We ran HSE06 on r2SCAN geometries on an O atom (bonded to 1 In, 1 Ga and 2 Zn; 2.49 Å from the defect) at interstitial H (charge +1; as a hydroxyl; nearest metals Ga at 2.4 Å, Zn at 2.4 Å, Zn at 2.6 Å, Zn at 2.9 Å and Zn at 3.2 Å) in InGaZnO4 (amorphous, quench rate = 270 K/ps) (remark: such values missed their lab check; a learned potential made the glass) and found that its ¹⁷O quadrupole coupling constant (C_Q) is 2.59 MHz.
We ran LAK on r2SCAN geometries on an O atom (bonded to 1 In, 1 Ga and 1 Zn; 3.67 Å from the defect) at interstitial H (charge +1; as a hydroxyl; nearest metals In at 2.4 Å, In at 2.6 Å, Ga at 2.6 Å, Ga at 2.6 Å and Zn at 2.7 Å) in amorphous phase of In-Ga-Zn-O with 3:2:1 cation stoichiometry (remark: such values missed their lab check; a learned potential made the glass; the sign means little, as η is near 1) and found that its ¹⁷O quadrupole coupling constant (C_Q) is -4.74 MHz.
We ran DFT (r2SCAN) on an O atom (bonded to 4 In; 3.63 Å from the defect) at interstitial H (charge +1; as a hydroxyl; nearest metals Zn at 2.4 Å, Zn at 2.5 Å, Zn at 2.6 Å, In at 2.7 Å and Zn at 2.8 Å) in a-InZnO (In:Zn = 1:3) (remark: such values missed their lab check; a learned potential made the glass; includes a lasting rearrangement of the glass) and found that its ¹⁷O quadrupole coupling constant (C_Q) is 3.49 MHz and its asymmetry ηQ of the quadrupole coupling tensor is 0.58.
We ran r2SCAN with semicore states on an O atom (bonded to 2 Ga and 2 Zn at 1.84 to 2.29 Å) in amorphous phase of In-Ga-Zn-O with 2:1:2 cation stoichiometry (quenched sample no. 4, free of defects) (remark: such values missed their lab check; a learned potential made the glass) and found that its ¹⁷O quadrupole coupling constant (C_Q) is 3.10 MHz.
We ran LAK on r2SCAN geometries on an O atom (bonded to 2 In and 2 Zn; 3.56 Å from the defect) at an O vacancy holding one H (charge +1; as H on metal; the missing O was bonded to 1 In, 1 Ga and 1 Zn; nearest metals Ga at 1.7 Å, Zn at 1.9 Å, In at 2.9 Å, Zn at 3.5 Å and Ga at 3.5 Å) in amorphous phase of In-Ga-Zn-O with 1:2:1 cation stoichiometry (remark: such values missed their lab check; a learned potential made the glass; includes a lasting rearrangement of the glass) and found that its ¹⁷O quadrupole coupling constant (C_Q) is 1.45 MHz.
We ran DFT (r2SCAN) on an O atom (bonded to 3 In; to 3 In and 1 Zn without the defect; 2.75 Å from the defect) at an O vacancy (charge 0; the missing O was bonded to 3 In; nearest metals In at 1.8 Å, In at 2.3 Å, In at 2.3 Å, In at 3.1 Å and In at 3.6 Å) in amorphous phase of In-Ga-Zn-O with 10:1:1 cation stoichiometry (remark: such values missed their lab check; a learned potential made the glass; it may ionize in a larger cell) and found that its ¹⁷O quadrupole coupling constant (C_Q) is 3.27 MHz and its asymmetry ηQ of the quadrupole coupling tensor is 0.08.
We ran DFT (r2SCAN) on an O atom (bonded to 3 In and 1 Zn; 2.43 Å from the defect) at interstitial H (charge -1; as H on metal; nearest metals In at 1.8 Å, In at 2.0 Å, In at 2.9 Å, In at 2.9 Å and In at 3.0 Å) in a-InZnO (In:Zn = 1:1) (remark: such values missed their lab check; a learned potential made the glass; usually not the lowest form at this charge; the sign means little, as η is near 1) and found that its ¹⁷O quadrupole coupling constant (C_Q) is -1.48 MHz and its asymmetry ηQ of the quadrupole coupling tensor is 0.92.
We ran DFT (r2SCAN) on an O atom (bonded to 2 In and 1 Ga; 3.40 Å from the defect) at an O vacancy holding one H (charge +1; as H on metal; the missing O was bonded to 2 In and 1 Zn; nearest metals In at 1.9 Å, In at 2.2 Å, Zn at 3.0 Å, Ga at 3.2 Å and In at 3.7 Å) in amorphous phase of In-Ga-Zn-O with 3:1:1 cation stoichiometry (remark: such values missed their lab check; a learned potential made the glass; includes a lasting rearrangement of the glass) and found that its ¹⁷O quadrupole coupling constant (C_Q) is 4.65 MHz and its asymmetry ηQ of the quadrupole coupling tensor is 0.88.